First-principles data

According to r²SCAN, the (211) facet of calcium copper oxide CaCu6O8 (Fm-3m) has an E_surf of 0.9 J/m².
According to r²SCAN, Y2ScZrO5N (P21) has a heat of formation of -3.4 eV per atom.
According to r²SCAN, TiMn3C (P4/nmm) has a net spin moment of 0.0 μB/atom.
According to rev-vdW-DF2, YSbS3 (Pnma) has a V/N of 23 Å³ per atom.
According to r²SCAN, Cu2HgSiTe2S2 (C2) has a V/N of 23 Å³ per atom.
At the r2SCAN+rVV10 level, MnVSe3F (C2/m) shows a largest local moment of 3.48 Bohr magnetons, a saturation magnetization of 0.51 T, an unsigned degree of spin polarisation at EF of 100 % and a FM stabilisation energy against the most favourable competing order of 10 meV per magnetic atom.
According to r²SCAN, intermetallic Mn2Fe3 (Cmme) has a V/N of 13 Å³ per atom.
At the r2SCAN+rVV10 level, Ag2RhSiSe5 (P21) shows a density of 6.10 g/cm^3, an energy above the convex hull of competing phases of 71 meV per atom and an E_coh per atom of 3.71 eV per atom.
According to GGA-PBEsol, intermetallic NiPdCu2 (P4/mmm) has a density of 10.16 g/cm^3, an energy above the convex hull of competing phases of 68 meV per atom and a density of states at the Fermi energy of 0.80 per eV per atom.
At the r2SCAN+DMFT at 600 K with a fixed double counting level, intermetallic NiPd4Cu3 (Im-3m) (double counting: fixed, bands: r2scan, kelvin: 600) shows a magnetic-ion share of the DMFT DOS at the gap edge where that share is smaller (0 if gapless or if a wide band sets the gap) of 0.00 %.
According to r²SCAN, Ca2AlVO6 (I41/a) has a heat of formation of -3.2 eV per atom.
According to r2SCAN+rVV10, the rhodium zirconium sulfide Rh2ZrS5 (R-3c) has a density of 5.14 g/cm^3, an energy above the convex hull of competing phases of 113 meV per atom and an E_coh per atom of 5.09 eV per atom.
According to r²SCAN, intermetallic V5Mn2Zn3 (P4/mmm) (remark: the magnetic order is undecided) has a largest local moment of 2.39 Bohr magnetons, a saturation magnetization of 0.02 T and an unsigned degree of spin polarisation at EF of 2 %.
At the r²SCAN level, intermetallic LaCo3Ga2 (P6/mmm) shows a heat of formation of -0.2 eV per atom.
According to r²SCAN, RbTiCdAs2 (Cmmm) (no spin) has a density of 4.68 g/cm^3, an E_coh per atom of 3.11 eV per atom and a density of states at the Fermi energy of 0.221 per eV per atom.
According to r²SCAN, InZr2SiN5 (C2/c) has a heat of formation of -1.2 eV per atom.